{"compound": "Ga3P3H2", "space_group": "R3m", "system": "sheet, 1 layer", "method": "PBE+D3(BJ)", "thickness t measured between outermost atomic centres [Å]": 10.12, "a [Å]": 3.855}
{"compound": "HfSSe", "system": "neutral Vac(Hf) in a sheet, cell size N_atoms = 36", "method": "PBE", "thickness t measured between outermost atomic centres [Å]": 3.136, "average outward movement of the atoms coordinating the defect site [Å]": 0.146, "maximum host-atom displacement [Å]": 0.280}
{"compound": "magnesium tetrahydroaluminate (MgAl₂H₈)", "space_group": "P3̄m1", "system": "2D sheet, 2L", "method": "PBE+D3(BJ)", "thickness t measured between outermost atomic centres [Å]": 12.61}
{"compound": "germanium(IV) selenide (GeSe₂)", "system": "neutral Vac(Se) in a sheet, cell size N_atoms = 36", "method": "PBE", "thickness t measured between outermost atomic centres [Å]": 3.171, "average outward movement of the atoms coordinating the defect site [Å]": 0.310, "maximum host-atom displacement [Å]": 0.311}
{"compound": "Zr₂S₂SeTe", "system": "neutral Te(Se) in a sheet, cell size N_atoms = 36", "method": "PBE", "thickness t measured between outermost atomic centres [Å]": 3.307, "average outward movement of the atoms coordinating the defect site [Å]": 0.025, "maximum host-atom displacement [Å]": 0.039}
{"compound": "NbSSe", "system": "Bi substituting for Nb in a sheet, 14.3% Bi", "method": "PBEsol", "thickness t measured between outermost atomic centres [Å]": 3.279, "mean dopant–neighbour distance over the 6 closest atoms [Å]": 2.803, "areal strain based on area per atom [%]": 5.335}
{"compound": "W4SeS7", "system": "neutral S vacancy (site 1 of 3) in a sheet, 36-atom cell", "method": "PBEsol", "thickness t measured between outermost atomic centres [Å]": 3.395, "average outward movement of the atoms coordinating the defect site [Å]": -0.025, "maximum host-atom displacement [Å]": 0.094}
{"compound": "Cu₃Al₂", "system": "slab cut parallel to the (001) plane, thickness ≈ 10 Å, indexed as {103} in the underlying tetragonal cell, Co substituted for the outermost Al", "method": "PBEsol", "remark": "doubtful", "thickness t measured between outermost atomic centres [Å]": 8.095}